First-principles data

- a-SiO2 with an OH site density of 4.1 sites/nm², reaction Mo(CO)6 → Mo(CO)5* + CO at a full inhibitor layer of butyltrihydroxysilane (bound by Si(nBu)(OH)3 + H* → SiC4H11O2* + H2O; 2.8 per nm²), 1.45 nm² periodic slab model: r2SCAN+rVV10 (remark: not checked against measurements; one patch of a glass that a learned potential made; the slab has a lower form) reaction energy (from the separated reactants to the adsorbed products) 1.15 eV, reaction energy (from the separated reactants to the separated products) 1.50 eV
- amorphous In-Ga-Zn oxide (In:Ga:Zn = 3:1:2), In atom (bonded to 5 O at 2.11 to 2.21 Å), defect-free, quenched sample 5: r²SCAN (remark: such values missed their lab check, which had only other elements; a learned potential made the glass) quadrupole coupling C_Q of ¹¹⁵In 150 MHz, field-gradient asymmetry η 0.84
- gaseous GeCl3(OSiMe3)⁻, doublet, anion of: trichloro(trimethylsiloxy)germane: ωB97X-D3(BJ) zero-point energy 3.244 eV
- N vacancy near the interface of a SiO2 layer on the polar faces of GaN, 5.9 Å into the GaN from interface 2, the N face, (000-1), of GaN against SiO2, at a site bonded to 4 Ga, Fermi level at the VBM of GaN, against N2 molecules: HISS (remark: one site in one model; not checked against measurements) formation energy (charge +2) 0.33 eV, formation energy (charge +1) 1.09 eV, formation energy (charge 0) 4.62 eV, formation energy (charge -1) 8.22 eV